Simulation summary

SmIr2Sn2 (space group I4/mmm)
functional: r2SCAN
density of states within about 0.2 eV of the Fermi level: 1.211 states/eV per atom
spin polarisation near the Fermi level: 72.72 %
shear modulus (Hill average): 51.43 GPa
Young's modulus (Hill average): 133.5 GPa
elastic constant C11: 179.4 GPa
elastic constant C12: 79.60 GPa

PtB (space group I4/mmm, #139)
functional: HSE06
density of states within about 0.2 eV of the Fermi level: 0.070 states/eV per atom

Ca2PdCuAl4 (space group Amm2, #38)
functional: PBEsol
density of states within about 0.2 eV of the Fermi level: 0.401 states/eV per atom
shear modulus (Hill average): 41.82 GPa
Young's modulus (Hill average): 102.7 GPa
Poisson's ratio (Hill average): 0.228
longitudinal speed of sound in a polycrystal: 5.505 km/s
transverse speed of sound in a polycrystal: 3.268 km/s

Ag2Al3 (space group I4/mmm, #139)
functional: HISS
density of states within about 0.2 eV of the Fermi level: 0.213 states/eV per atom

Nb2TaMo3 (space group P4mm, #99)
functional: HSEsol
density of states within about 0.2 eV of the Fermi level: 0.500 states/eV per atom

YLu3Sb2Se2 (space group Cm, #8), on the lattice of YLu3Sb2Te2
functional: optPBE-vdW
density of states within about 0.2 eV of the Fermi level: 0.460 states/eV per atom

Nb3Zn (space group Pm-3n, #223)
functional: HSEsol
density of states within about 0.2 eV of the Fermi level: 0.757 states/eV per atom

CaIr2C2 (space group Fddd, #70)
functional: HSE06
density of states within about 0.2 eV of the Fermi level: 0.322 states/eV per atom